HSE06 predicts that mercury chromite (space group I4₁/amd) has a net magnetic moment μ of 0.00 μB/atom.

LDA gives RbAuSe (space group Cmcm) (+1% biaxial strain in the (001) plane) a calculated band gap Eg of 1.56 eV.

optB86b-vdW+U predicts that C₄H₁₂CuN₂O₄ (space group P2₁/c) (remark: doubtful) has an average electron effective mass of 5.60 m_e.

HISS gives intermetallic AgAuCu₃In (space group P3̄m1) (P-3m1 order with 0% unlike pairs) a calculated band gap Eg of 0.00 eV.

LDA gives NaReF6 (space group Fm-3m) (remark: doubtful: the average over energy may be far from the value at the Fermi level itself, and can even change the other way) a D(E) averaged from about 0.2 eV below to about 0.2 eV above EF of 0.959 states/eV per atom.

LAK gives CaRu₂BGe₂ (space group P4/mmm) a D(E) averaged from about 0.2 eV below to about 0.2 eV above EF of 0.341 states/eV per atom.

GW (G0W0@PBEsol) predicts that GeSi₇ (space group Cm) has a calculated band gap Eg of 0.99 eV.

r2SCAN predicts that Pb₂YSbO₆ (space group Fm3̄m) (on the lattice of Ba2YSbO6) has a median photon energy of the optical transitions of 6.204 eV.

PBEsol predicts that MgZn5S6 (space group C222) (-1% uniaxial strain along [001]) has a strong-absorption edge at α = 10 × 10⁴ cm⁻¹ of 3.701 eV, an optical reflectivity at a wavelength of 589 nm of 20.92 %, an optical constant n at 589 nm of 2.686, an optical extinction coefficient at a wavelength of 589 nm of 0.003, an optical constant n at 193 nm of 2.264 and an optical extinction coefficient at a wavelength of 193 nm of 2.169.

PBE gives the praseodymium chromium phosphide Pr₂Cr₁₂P₇ (space group Pm) a formation enthalpy of -0.52 eV/atom.

r2SCAN gives the lanthanum aluminum selenide LaAlSe₂ (space group Cm) (at 1.5 GPa) a strong-absorption edge at α = 10 × 10⁴ cm⁻¹ of 1.418 eV, an optical reflectivity at a wavelength of 589 nm of 42.93 %, an optical constant n at 589 nm of 3.935, an optical extinction coefficient at a wavelength of 589 nm of 1.796, an optical constant n at 193 nm of 1.984 and an optical extinction coefficient at a wavelength of 193 nm of 2.225.

PBEsol gives potassium trichloride (space group R3̄m) a formation enthalpy of -1.05 eV/atom.

HSE06 predicts that In2Ga3P5 (space group Cm) has a mean distance d_avg of the 4 nearest atoms from the P site of 2.441 angstrom.

rVV10 gives C₂H₆Hg₂O₆Se₂ (space group C2/c) (at 6 GPa) a hole effective mass (harmonic mean over directions) of 1.559 m_e.

r2SCAN gives Al₂SiSe (space group R3̄m) a formation enthalpy of -0.13 eV/atom.

HSE06 predicts that intermetallic Pt₂Pb₅ (space group R3̄m) has an atomic volume of 26.7 Å³ per atom.

HSE06 predicts that Ta4Sb2AsP (space group P-3m1) has a calculated band gap Eg of 0.00 eV.

HSE06 gives intermetallic Cr₃W₆Mo₂ (space group C2/m) an atomic volume of 14.7 Å³ per atom.

HSE06 gives PbSrNBr (space group R3m) a calculated lowest direct band-gap energy E_dir of 2.381 eV and a median photon energy of the optical transitions of 5.680 eV.

HSE06 gives Zn₅S₂Se₂Te (space group C2/m) a D(E) averaged from about 0.2 eV below to about 0.2 eV above EF of 0.081 states/eV per atom.

MS2 gives RuMoN2 (space group R-3m) a calculated band gap Eg of 0.00 eV.

MACE-MPA-0 (machine-learned potential) gives intermetallic CeReIn₅ (space group P4/mmm) (remark: without LO-TO splitting) a top zone-centre optical mode of 168 cm⁻¹.

AM05 predicts that magnesium metasilicate post-perovskite (remark: doubtful: it includes the strain energy of another functional's geometry) has a formation enthalpy of -2.59 eV/atom. Measurements on MgSiO3 (enstatite, Pbca) find a formation enthalpy of -1545.1 kJ/mol (298 K).

r2SCAN gives Cd₂Be₃S₃Se₂ (space group Imm2) an average electron effective mass of 0.23 m_e.

PBEsol gives Ti3Sn (space group Cmcm) a formation enthalpy of -0.36 eV/atom.

PBEsol gives Ba₂TlO₃F (space group P4/nmm) a formation enthalpy of -2.23 eV/atom.

HSE12 gives intermetallic Mg₂CuAl (space group P6₃/mmc) a D(E) averaged from about 0.2 eV below to about 0.2 eV above EF of 0.219 states/eV per atom.

LDA gives intermetallic CrPt₅ (space group P4/mmm) (+0.5% biaxial strain in the (001) plane) a D(E) averaged from about 0.2 eV below to about 0.2 eV above EF of 1.296 states/eV per atom and a max. atomic spin moment ms of 0.000 Bohr magnetons.

HSE06 gives Sc2TaFe2 (space group Cmmm) an atomic volume of 17.3 Å³ per atom.

MS1 gives C6H12N4O8Sn (space group P-1) a calculated lowest direct band-gap energy E_dir of 3.234 eV.

r2SCAN gives the titanium tungsten chromium nitride TiW₂CrN₄ (space group P3m1) (P3m1 order with 9% unlike pairs) an atomic volume of 9.6 Å³ per atom.

vdW-DF3-opt1 gives intermetallic Pd₅Bi (space group Cmme) an atomic volume of 16.2 Å³ per atom.